We ran r2SCAN meta-GGA on CsKAs₂F₁₂ [P1̄, triclinic] (remark: doubtful: it includes the strain energy of another functional's geometry) and found that its formation enthalpy is -2.7 eV/atom. We ran PET-OMat-S (machine-learned potential) on Hf₂Si₄CGe₅ [P3m1, trigonal] and found that its formation enthalpy is 0.3 eV/atom. We ran DFT-LDA on magnesium cadmium zinc sulfide (MgCd₂ZnS₄) [R3m, rhombohedral] and found that its formation enthalpy is -0.9 eV/atom. When fluorite TiO2 [Fm-3m] is calculated with r2SCAN meta-GGA, the formation enthalpy is -3.1 eV/atom. In the lab, TiO2 (orthorhombic) shows a formation enthalpy of -912 kJ/mol, or -3.15 eV/atom (293 K). We ran WC on ordered AlAs₀.₅Sb₀.₅ [P3m1, trigonal] and found that its formation enthalpy is -0.3 eV/atom. When titanium molybdenum silicide (TiMoSi₂) [P2₁/m, monoclinic] is calculated with MACE-MPA-0 (machine-learned potential) (remark: doubtful: it relaxed to a cell whose proportions differ from the given one's by over 8%), the formation enthalpy is -0.5 eV/atom. We ran DFT (PBE) on Au₃Cd₂ intermetallic [P3̄m1, trigonal] (remark: doubtful: it includes the strain energy of another functional's geometry) and found that its formation enthalpy is -0.1 eV/atom. When sodium germanide (NaGe₂) [P3̄m1, trigonal] is calculated with DFT (PBEsol), the formation enthalpy is 0.0 eV/atom. When potassium tantalum bismuth oxide (K₂TaBiO₆) [P4/mmm, tetragonal] is calculated with revTPSS, the formation enthalpy is -1.8 eV/atom. When Ga₇BP₈ [Pm, monoclinic] is calculated with r2SCAN meta-GGA, the formation enthalpy is -0.5 eV/atom. We ran r2SCAN meta-GGA on TeMoO₆ [Cmmm, orthorhombic] and found that its formation enthalpy is -1.4 eV/atom. We ran DFT (PBEsol) on ruthenium niobium oxide (RuNbO₄) [Cmmm, orthorhombic] and found that its formation enthalpy is -1.9 eV/atom.